Simulation summary

compound & symmetry & expt. & theory & result \\
\hline
β-Nb2N & P-31m & Nb2N (phase not stated): band gap = 0 eV (a metal, no gap) & PBEsol+DMFT at 600 K with a fixed double counting, paramagnetic & charge gap of the paramagnetic DMFT solution 0.0 eV; DMFT quasiparticle mass enhancement m*/m$_b$ 1.10; γ$_{DMFT}$ per f.u. 3.1 mJ/(mol K²); largest unscreened (instantaneous) local moment along one axis within DMFT 1.68 μB; largest long-lived local moment along one axis in paramagnetic DMFT 0.07 μB \\
PmP2O6Br & P-1 & - & r²SCAN+rVV10 & E$_{form}$ -2.7 eV per atom \\